Simulation summary

formula	space group	case	functional	result
S4SnV	Pmn21, No. 31	2D form, 2-layer-thick film	rVV10	cleaving energy 0.43 J m-2
Al3Pt4Sc	R-3m, No. 166	neutral Sc monovacancy, 32-atom supercell, referenced to the pure elements	PBEsol	ΔE_f 3.69 eV